Formula, Case, Theory, Remark, Result
"InGaZnO₄ (amorphous, quench rate = 270 K/ps)", "O atom (bonded to 3 In and 1 Zn at 2.06 to 2.30 Å) (the higher in coupling of 2 such), no defects, quench #4", r2SCAN meta-GGA, such values missed their lab check; a learned potential made the glass, quadrupole coupling C_Q of ¹⁷O 1.90 MHz; field-gradient asymmetry η 0.82
amorphous phase of In-Ga-Zn-O with 1:1:2 cation stoichiometry, "O atom (bonded to 1 Ga and 2 Zn; 3.13 Å from the defect) at interstitial H (charge -1; as a hydroxyl; nearest metals Zn at 2.6 Å, Zn at 2.6 Å, Ga at 2.6 Å, Ga at 2.6 Å and In at 2.9 Å)", r2SCAN meta-GGA, "such values missed their lab check; a learned potential made the glass; metals trap two of the electrons, and in HSE06 such forms are almost never as stable as charge +1; includes a lasting rearrangement of the glass", quadrupole coupling C_Q of ¹⁷O 4.94 MHz; field-gradient asymmetry η 0.38
amorphous phase of In-Ga-Zn-O with 1:1:4 cation stoichiometry, "O atom (bonded to 1 In, 1 Ga and 1 Zn; 3.20 Å from the defect) at an O vacancy (charge 0; the missing O was bonded to 1 In, 1 Ga and 1 Zn; nearest metals In at 1.9 Å, Zn at 2.0 Å, Ga at 2.0 Å, Zn at 3.2 Å and Zn at 3.3 Å)", r2SCAN meta-GGA, such values missed their lab check; a learned potential made the glass; it may ionize in a larger cell, quadrupole coupling C_Q of ¹⁷O 3.47 MHz; field-gradient asymmetry η 0.83
In₂O₃ in the amorphous state, "O atom (bonded to 4 In at 2.11 to 2.37 Å) (the lower in coupling of 2 such), no defects, quench #1", r2SCAN with semicore states, such values missed their lab check; a learned potential made the glass, quadrupole coupling C_Q of ¹⁷O -2.95 MHz
amorphous phase of In-Ga-Zn-O with 2:1:2 cation stoichiometry, "O atom (bonded to 2 Ga and 1 Zn; 2.90 Å from the defect) at interstitial H (charge -1; as H on metal; nearest metals Zn at 1.5 Å, Zn at 1.9 Å, Zn at 2.3 Å, In at 2.7 Å and Zn at 3.3 Å)", LAK on r2SCAN geometries, such values missed their lab check; a learned potential made the glass; usually not the lowest form at this charge; includes a lasting rearrangement of the glass, quadrupole coupling C_Q of ¹⁷O 3.69 MHz
amorphous oxide of In and Ga in the atomic ratio 3:1, "O atom (bonded to 3 In; 2.71 Å from the defect) at an O vacancy holding two H (charge 0; as two H on metals; the missing O was bonded to 2 In and 2 Ga; nearest metals Ga at 2.1 Å, In at 2.1 Å, Ga at 2.2 Å, In at 2.5 Å and Ga at 3.3 Å)", LAK on r2SCAN geometries, such values missed their lab check; a learned potential made the glass, quadrupole coupling C_Q of ¹⁷O -4.02 MHz
amorphous In-Ga-Zn oxide (In:Ga:Zn = 2:1:1), "O atom (bonded to 4 In at 2.10 to 2.41 Å), defect-free, quenched sample 5", HSE06 on r2SCAN geometries, such values missed their lab check; a learned potential made the glass, quadrupole coupling C_Q of ¹⁷O 1.93 MHz
amorphous In-Ga-Zn oxide (In:Ga:Zn = 5:1:6), "O atom (bonded to 1 Ga and 3 Zn at 1.82 to 2.10 Å), defect-free, quenched sample 4", HSE06 on r2SCAN geometries, such values missed their lab check; a learned potential made the glass, quadrupole coupling C_Q of ¹⁷O 4.19 MHz
amorphous In-Ga oxide (In:Ga = 1:5), "O atom (bonded to 3 Ga at 1.84 to 2.03 Å), defect-free, quenched sample 1", HSE06 on r2SCAN geometries, such values missed their lab check; a learned potential made the glass, quadrupole coupling C_Q of ¹⁷O 3.62 MHz
amorphous In-Ga oxide (In:Ga = 1:1), "O atom (bonded to 3 Ga; 3.64 Å from the defect) at interstitial H (charge -1; as a hydroxyl; nearest metals Ga at 2.4 Å, Ga at 2.4 Å, Ga at 2.6 Å, In at 2.9 Å and In at 3.1 Å)", HSE06 on r2SCAN geometries, "such values missed their lab check; a learned potential made the glass; it may ionize in a larger cell; metals trap two of the electrons, and in HSE06 such forms are almost never as stable as charge +1; includes a lasting rearrangement of the glass", quadrupole coupling C_Q of ¹⁷O 6.15 MHz
amorphous In-Ga-Zn oxide (In:Ga:Zn = 3:1:2), "O atom (bonded to 2 Ga and 2 Zn at 1.86 to 2.08 Å), defect-free, quenched sample 2", LAK on r2SCAN geometries, such values missed their lab check; a learned potential made the glass, quadrupole coupling C_Q of ¹⁷O -3.19 MHz
amorphous phase of In-Ga-Zn-O with 4:2:3 cation stoichiometry, "O atom (bonded to 2 In and 1 Zn at 1.94 to 2.16 Å), no defects, quench #1", r2SCAN meta-GGA, "such values missed their lab check; a learned potential made the glass; the sign means little, as η is near 1", quadrupole coupling C_Q of ¹⁷O 3.00 MHz; field-gradient asymmetry η 0.92
Ga₂O₃ in the amorphous state, "O atom (bonded to 3 Ga; 2.73 Å from the defect) at interstitial H (charge +1; as a hydroxyl; nearest metals Ga at 2.3 Å, Ga at 2.4 Å, Ga at 2.4 Å, Ga at 2.8 Å and Ga at 3.0 Å)", r2SCAN meta-GGA, such values missed their lab check; a learned potential made the glass, quadrupole coupling C_Q of ¹⁷O -3.57 MHz; field-gradient asymmetry η 0.78
amorphous phase of In-Ga-Zn-O with 2:1:3 cation stoichiometry, "O atom (bonded to 2 In and 1 Zn; 2.67 Å from the defect) at interstitial H (charge -1; as a hydroxyl; nearest metals In at 2.5 Å, Zn at 2.7 Å, In at 2.8 Å, In at 2.8 Å and In at 3.1 Å)", LAK on r2SCAN geometries, "such values missed their lab check; a learned potential made the glass; it may ionize in a larger cell; metals trap two of the electrons, and in HSE06 such forms are almost never as stable as charge +1; includes a lasting rearrangement of the glass", quadrupole coupling C_Q of ¹⁷O 4.97 MHz
amorphous oxide of Ga and Zn in the atomic ratio 1:2, "O atom (bonded to 2 Ga and 1 Zn; 2.46 Å from the defect) at an O vacancy holding one H (charge -1; as H on metal; the missing O was bonded to 1 Ga and 3 Zn; nearest metals Zn at 1.5 Å, Zn at 1.6 Å, Zn at 1.8 Å, Zn at 2.0 Å and Zn at 3.3 Å)", r2SCAN meta-GGA, "such values missed their lab check; a learned potential made the glass; metals trap two of the electrons, and in HSE06 such forms are almost never as stable as charge +1", quadrupole coupling C_Q of ¹⁷O -4.56 MHz; field-gradient asymmetry η 0.84
amorphous oxide of In and Zn in the atomic ratio 1:3, "O atom (neighbours Zn at 1.96 Å (which has 4 O), In at 2.18 Å (6 O), In at 2.26 Å (6 O), In at 2.38 Å (6 O); 3.27 Å from the defect) at an O vacancy (charge 0; the missing O was bonded to 1 In and 3 Zn; nearest metals Zn at 1.8 Å, Zn at 1.8 Å, Zn at 1.8 Å, In at 2.2 Å and Zn at 3.1 Å)", HSE06 on r2SCAN geometries, such values missed their lab check; a learned potential made the glass; includes a lasting rearrangement of the glass, quadrupole coupling C_Q of ¹⁷O 2.25 MHz; field-gradient asymmetry η 0.25
amorphous phase of In-Ga-Zn-O with 2:3:1 cation stoichiometry, "O atom (bonded to 1 In, 1 Ga and 2 Zn; 3.75 Å from the defect) at an O vacancy (charge +2; the missing O was bonded to 1 In, 2 Ga and 1 Zn; nearest metals Ga at 1.9 Å, Ga at 2.2 Å, Zn at 2.3 Å, In at 2.7 Å and Ga at 3.0 Å)", LAK on r2SCAN geometries, "such values missed their lab check; a learned potential made the glass; the sign means little, as η is near 1", quadrupole coupling C_Q of ¹⁷O 2.52 MHz
amorphous phase of In-Ga-Zn-O with 2:2:1 cation stoichiometry, "O atom (bonded to 1 Ga and 3 Zn; 2.32 Å from the defect) at interstitial H (charge -1; as a hydroxyl; nearest metals Zn at 2.2 Å, In at 2.5 Å, In at 2.6 Å, Ga at 2.7 Å and Zn at 2.7 Å)", r2SCAN meta-GGA, "such values missed their lab check; a learned potential made the glass; metals trap two of the electrons, and in HSE06 such forms are almost never as stable as charge +1; includes a lasting rearrangement of the glass", quadrupole coupling C_Q of ¹⁷O -2.02 MHz; field-gradient asymmetry η 0.85
amorphous phase of In-Ga-Zn-O with 10:1:1 cation stoichiometry, "O atom (bonded to 4 In; 3.79 Å from the defect) at an O vacancy holding two H (charge 0; as two H on metals; the missing O was bonded to 3 In and 1 Zn; nearest metals In at 2.1 Å, In at 2.2 Å, Zn at 2.3 Å, In at 3.1 Å and In at 3.2 Å)", HSE06 on r2SCAN geometries, such values missed their lab check; a learned potential made the glass, quadrupole coupling C_Q of ¹⁷O 3.42 MHz
amorphous In-Ga-Zn oxide (In:Ga:Zn = 4:1:1), "O atom (bonded to 3 In and 1 Ga at 1.85 to 2.34 Å), defect-free, quenched sample 1", r2SCAN with semicore states, such values missed their lab check; a learned potential made the glass, quadrupole coupling C_Q of ¹⁷O -2.51 MHz
amorphous phase of In-Ga-Zn-O with 5:1:3 cation stoichiometry, "O atom (bonded to 2 In, 1 Ga and 1 Zn; 3.90 Å from the defect) at an O vacancy holding one H (charge -1; as H on metal; the missing O was bonded to 3 In and 1 Zn; nearest metals In at 1.7 Å, Zn at 2.1 Å, In at 2.5 Å, In at 2.6 Å and In at 3.4 Å)", r2SCAN meta-GGA, "such values missed their lab check; a learned potential made the glass; it may ionize in a larger cell; metals trap two of the electrons, and in HSE06 such forms are almost never as stable as charge +1", quadrupole coupling C_Q of ¹⁷O -3.09 MHz; field-gradient asymmetry η 0.69